DFT results

Q: What does r2SCAN+rVV10 give for Sc$_4$Mg$_3$CdSb$_4$Te$_4$ [P4/mmm, tetragonal]?
A: The enthalpy of formation is -0.93 eV/atom.